Calculated properties

Zr3CN2 in Immm / SevenNet-0 (machine-learned potential) / enthalpy of formation: -1.5 eV per atom
ScSnGeSbSe3S2 in P3m1 / rVV10 / enthalpy of formation: -0.7 eV per atom
zinc indium telluride (ZnIn2Te4) in I-42m / PBEsol / enthalpy of formation: -0.3 eV per atom
Zn2SSe in P3m1 / PBE (remark: doubtful: it includes the strain energy of another functional's geometry) / enthalpy of formation: -0.7 eV per atom
thallium gallium selenide (TlGaSe2) in I4/mcm / SevenNet-l3i5 (machine-learned potential) / enthalpy of formation: -0.6 eV per atom
TaNbRu2 in P2/m / rev-vdW-DF2 (remark: doubtful: it includes the strain energy of another functional's geometry) / enthalpy of formation: -0.3 eV per atom
pyrochlore yttrium zirconate / PBE (remark: doubtful) / enthalpy of formation: -3.5 eV per atom; vs experimental value: Y2Zr2O7 (Fm-3m): formation enthalpy = -985.18 kcal/mol (298 K)
GaAlIn2O6 in Pm / PBEsol / enthalpy of formation: -2.0 eV per atom
L1₁-ordered PtCu / BLYP (remark: doubtful: it includes the strain energy of another functional's geometry) / enthalpy of formation: -0.1 eV per atom
BiSbTe3 in R3m, 2D slab, 1-layer / PBE+D3 / enthalpy of formation: -0.1 eV per atom
TaWS4 in Cm, 2D slab, 1-layer / PBE+D3(BJ) / enthalpy of formation: -0.9 eV per atom
Bi2Sb2Se3Te3 in Cm / PBE+D3(BJ) / enthalpy of formation: -0.2 eV per atom